1. Zr2In2Ag2TeSe5 [Pm]: HSE06 (remark: doubtful: it includes the strain energy of another functional's geometry) energy of mixing ΔE_mix (reference states: AgInZrTe3 and AgInZrSe3, both in space group P21/m) 20.85 meV/atom